Calculated properties

r2SCAN+rVV10 gives a surface O atom (bonded to 2 Al, and to O of the adsorbate; level with the adsorbate-free surface's top heavy atom) beside adsorbed atomic O on bare amorphous Al2O3 (coverage 0.90 per nm²) (remark: one small patch, and a learned potential made the glass) a shortest O–Al bond of 1.80 angstrom, a largest bond length d(O–Al) of 1.87 angstrom and a d(O_surf–O_ads) of 1.55 angstrom.